Simulation summary

compound & space group & system & method & remark & result \\
\hline
monoclinic Ag$_3$Au$_3$In$_2$ & C2 & - & TM & doubtful & density of electronic states g(E) within roughly 0.4 eV on either side of the Fermi level 0.319 states/eV per atom \\
triclinic Pb$_4$Sn$_2$Mg$_2$Te$_7$S & P1 & - & PET-OMAD-S (machine-learned potential) & - & cell volume per atom 30.0 Å3/atom \\
cubic Li$_4$V$_4$Os$_4$Sn$_3$Pb & P-43m & - & PET-MAD-S 1.6+D3(BJ) (machine-learned potential) & - & enthalpy of formation -0.07 eV per atom \\
Ta3Mn7FeAl & P3m1 & neutral Al-on-Ta antisite (next to 3 Al, 3 Fe, 9 Mn and 1 Ta), 36-atom cell & MS0 & - & density of electronic states g(E) within roughly 0.4 eV on either side of the Fermi level 0.958 states/eV per atom; spin polarization ratio near the Fermi energy 15.70 %; net spin magnetisation per cell 32.29 Bohr magnetons; largest single-site spin moment (m$_{max}$) 2.242 Bohr magnetons \\